PET-OMat-S+D3(BJ) (machine-learned potential) run on cubic ZnSe, (001)-plane biaxial strain: -1% finished: strain energy = 1.073 meV atom⁻¹, average in-plane stress (tensile positive) = -0.768 GPa
MACE-MPA-0 (machine-learned potential) run on In2AlAs3 [No. 6], [100] axis strained uniaxially by -2.4% finished: strain energy = 3.225 meV atom⁻¹, axial stress under uniaxial loading (tensile positive) = -1.557 GPa
r2SCAN run on wolframite-type ScTaO4 [No. 13], uniaxial [001] strain of +3%, laterally clamped (remark: doubtful) finished: strain energy = 9.838 meV atom⁻¹
LDA run on Co2Au3In3 [No. 156], uniaxial [0001] strain of +3%, laterally clamped (remark: doubtful) finished: strain energy = 5.862 meV atom⁻¹
MACE-MPA-0 (machine-learned potential) run on HfVS4, two-dimensional structure, uniaxial strain ε_yy = -0.8%, y in-plane and ⊥ shortest lattice vector finished: strain energy = 0.460 meV atom⁻¹, uniaxial stress as force per unit width (positive for tension) = -0.537 N/m
PBEsol run on PbCl2, two-dimensional structure, uniaxial strain ε_xx = -0.5%, x ∥ shortest lattice vector finished: strain energy = 0.129 meV atom⁻¹, uniaxial stress as force per unit width (positive for tension) = -0.131 N/m
rigid-ion Morse (force field) run on MgZnO2 [No. 123], [110] axis strained uniaxially by +1.5% finished: strain energy = 1.472 meV atom⁻¹, axial stress under uniaxial loading (tensile positive) = 3.285 GPa
r2SCAN run on WS2, two-dimensional structure, uniaxial strain ε_yy = +2%, y in-plane and ⊥ shortest lattice vector finished: strain energy = 4.995 meV atom⁻¹, uniaxial stress as force per unit width (positive for tension) = 2.794 N/m
PBEsol run on BaPbHf2O6 [P4/mmm], -3% biaxial strain in the (001) plane (remark: doubtful) finished: strain energy = 35.56 meV atom⁻¹
PBEsol run on TaNbO5 [No. 10], uniaxial [010] strain of -2.25%, laterally clamped finished: strain energy = 4.452 meV atom⁻¹, axial stress under uniaxial loading (tensile positive) = -3.327 GPa
PBEsol run on Li2BaTa2O7 [No. 139], [110] axis strained uniaxially by -0.75% finished: strain energy = 0.554 meV atom⁻¹, axial stress under uniaxial loading (tensile positive) = -1.870 GPa
PBE run on In2PAs [No. 160], (0001)-plane biaxial strain: -2.4% finished: strain energy = 12.20 meV atom⁻¹, average in-plane stress (tensile positive) = -3.003 GPa
PBE run on TaNbSe5 [No. 8], [001] axis strained uniaxially by -3% finished: strain energy = 2.729 meV atom⁻¹, axial stress under uniaxial loading (tensile positive) = -0.726 GPa
PET-MAD-S 1.6 (machine-learned potential) run on fluorite-type Al2Cu, (111) biaxial strain, ε_∥ = +1%, ε_⊥ = 0 finished: strain energy = 2.489 meV atom⁻¹, average in-plane stress (tensile positive) = 2.446 GPa
PBE+D3(BJ) run on Mo2SSe2Te [No. 156], (0001) biaxial strain, ε_∥ = +1.6%, ε_⊥ = 0 finished: strain energy = 6.579 meV atom⁻¹, average in-plane stress (tensile positive) = 3.338 GPa
MACE-MPA-0 (machine-learned potential) run on Ba2TiRuO6 [No. 38], (001)-plane biaxial strain: +1.5% finished: strain energy = 5.252 meV atom⁻¹, average in-plane stress (tensile positive) = 4.085 GPa
Tersoff (force field) run on 2H-SiC [P63mc], +2% biaxial strain in the (0001) plane finished: strain energy = 14.71 meV atom⁻¹, average in-plane stress (tensile positive) = 10.96 GPa
PET-OMat-S+D3(BJ) (machine-learned potential) run on MgZnSe2 [No. 160], uniaxial [11-20] strain of +1.5%, laterally clamped finished: strain energy = 1.477 meV atom⁻¹, axial stress under uniaxial loading (tensile positive) = 1.275 GPa
PBEsol run on cubic perovskite CsMgF3, (001) biaxial strain, ε_∥ = +2.4%, ε_⊥ = 0 finished: strain energy = 6.480 meV atom⁻¹, average in-plane stress (tensile positive) = 3.349 GPa
PET-OMat-S (machine-learned potential) run on YSc2InN4 [No. 10], under +1.5% shear between [100] and [010] finished: strain energy = 1.057 meV atom⁻¹, shearing stress (τ) = 1.753 GPa
PET-OMAD-S+D3(BJ) (machine-learned potential) run on K3BiO3 [No. 198], (111)-plane biaxial strain: -1.5% finished: strain energy = 0.943 meV atom⁻¹, average in-plane stress (tensile positive) = -0.506 GPa
MEAM (force field) run on MnFe2Ni9 [No. 164], [11-20] axis strained uniaxially by +3% finished: strain energy = 6.237 meV atom⁻¹, axial stress under uniaxial loading (tensile positive) = 5.664 GPa
MACE-MPA-0 (machine-learned potential) run on rhombohedral BiAlO3 [No. 161], (0001)-plane biaxial strain: +1% finished: strain energy = 2.587 meV atom⁻¹, average in-plane stress (tensile positive) = 3.498 GPa
CHGNet 0.3.0 (machine-learned potential) run on RuWO5 [No. 38], (010)-plane biaxial strain: +1.5% finished: strain energy = 5.849 meV atom⁻¹, average in-plane stress (tensile positive) = 4.770 GPa
PET-OMat-S+D3(BJ) (machine-learned potential) run on schuetteite (Hg3SO6) [No. 152], (0001)-plane biaxial strain: -1.2% finished: strain energy = 2.248 meV atom⁻¹, average in-plane stress (tensile positive) = -2.019 GPa
SevenNet-l3i5+D3(BJ) (machine-learned potential) run on ScIn2AlO6 [No. 146], [1-100] axis strained uniaxially by +2% finished: strain energy = 3.006 meV atom⁻¹, axial stress under uniaxial loading (tensile positive) = 4.235 GPa
PBE run on Sn3SiC4 [No. 215], (001)-plane biaxial strain: +2.4% finished: strain energy = 12.41 meV atom⁻¹, average in-plane stress (tensile positive) = 5.448 GPa
vdW-DF-C09 run on ZrSnSSe3, two-dimensional structure, uniaxial strain ε_xx = +3.6%, x ∥ shortest lattice vector (remark: doubtful) finished: strain energy = 7.781 meV atom⁻¹
PBE run on LiPt2Sn [No. 194], (0001)-plane biaxial strain: +0.75% finished: strain energy = 1.349 meV atom⁻¹, average in-plane stress (tensile positive) = 1.529 GPa
PBE+D3(BJ) run on BiSbSe2Te [No. 160], (0001)-plane biaxial strain: -0.75% finished: strain energy = 0.802 meV atom⁻¹, average in-plane stress (tensile positive) = -0.595 GPa
PBE run on GaAlNP [No. 156], (0001)-plane biaxial strain: -2% finished: strain energy = 8.658 meV atom⁻¹, average in-plane stress (tensile positive) = -4.328 GPa
CHGNet 0.3.0 (machine-learned potential) run on KNaNiF4 [Fmm2], -0.5% biaxial strain in the (001) plane finished: strain energy = 0.202 meV atom⁻¹, average in-plane stress (tensile positive) = -0.463 GPa